Simulation summary

[r2SCAN meta-GGA] AlCd2AgS4 in I-42m: mean atomic volume = 23.3 Å³/atom
[DFT (PBEsol)] C7Si9 in R3m: mean atomic volume = 11.0 Å³/atom